First-principles data

We ran PBE on a Sb_Se center (site 6 of 6) in W3MoS2Se6 (space group P3m1) (dopant: Sb, 16.7%) and found that its computed E_LUMO − E_HOMO is 0.000 eV.
We ran PBEsol on a Cd_Al center (site 1 of 2) in hexagonal Laves phase ZrAl2 (sublattice concentration 1/24) and found that its ΔE_sub is 0.7 eV.
In the lab, InP (F-43m) shows a surface energy of 0.86 J/m² (single crystal, (110) face, indentation bend fracture). We ran PET-OMat-S (machine-learned potential) on the rock salt InP(110) surface (5.8-Å-thick slab) and found that its E_surf is 0.6 J/m².
When AlN (P63mc) is measured, the ionisation energy is 9.5 eV (air-exposed epitaxial film, unchanged after sputter and anneal, synchrotron ARUPS). When the zinc blende AlN(110) surface (12.4-Å-thick slab) is calculated with BLYP, the E_vac − E_VBM is 5.3 eV.
We ran LDA on a Se_Cl center in TlCl (space group Cmcm) (sublattice concentration 1/12) and found that its total magnetic moment per cell is 0.999 Bohr magnetons and its largest on-site spin moment is 0.516 Bohr magnetons.
We ran PBE on a Vac_O⁰ center (next to 1 Ge) in Li2CdGeO4 (space group C2221) (pure-element reservoirs, 32-atom supercell) and found that its formation energy is 3.2 eV.
When TiGe2O6 (space group C2/c) is calculated with PBEsol, the V/N is 13 Å^3/atom.
When the (010) surface of Li4GeSiS6 (space group Cm) (17.7 Å film) is calculated with HSEsol, the E_vac − E_VBM is 6.7 eV.
We ran LDA on the Ge5SSe2Te2(010) surface (space group Cm) (6.0-Å-thick slab) (remark: doubtful: the cell's symmetry or starting geometry may have kept it from a lower structure) and found that its E_vac − E_VBM is 5.0 eV.
We ran PBEsol on Sc2Ga3AlN6 (space group P3m1) and found that its bulk modulus B is 226 GPa.
We ran PBE0@PBE on GeSi5 (space group C2/m) and found that its computed band gap E_g is 1.7 eV.
We ran PBE on the BaSeS(010) surface (space group Cc) (7.4-Å-thick slab) and found that its E_vac − E_VBM is 3.8 eV.